DFT results

| formula | space group | system | theory | result |
|---|---|---|---|---|
| Cs2NaVO4 | P21/m | - | HSE | computed band gap 5.58 eV |
| LuTaGe | No. 139 | - | r²SCAN | magnetic moment 0.13 μB per atom |
| CePoO4 | No. 123 | - | r²SCAN | density 8.52 g/cm³; energy above competing phases 44 meV/atom; cohesive energy 5.28 eV/atom |
| InSiSe3 | No. 148 | orbitals: In Se Si | r²SCAN+rVV10 | share of Si p at the bottom of a free layer's empty states 4 % |